DFT results

Task: estimate the r2SCAN with a full core hole result for an O atom (neighbours Ga at 1.81 Å (which has 4 O), Ga at 1.83 Å (4 O), Zn at 2.08 Å (5 O); 2.68 Å from the defect) at an O vacancy (charge 0; the missing O was bonded to 3 Ga; nearest metals Ga at 1.6 Å, Ga at 1.7 Å, Ga at 2.3 Å, Ga at 3.2 Å and Ga at 3.3 Å) in amorphous Ga-Zn oxide (Ga:Zn = 5:1) (remark: such values missed their lab check; a learned potential made the glass; includes a lasting rearrangement of the glass).
Answer: E_onset(with defect) − E_onset(without defect) for the same atom's O K-edge absorption -0.73 eV and O K-edge absorption centroid shift relative to the same atom without the defect 0.33 eV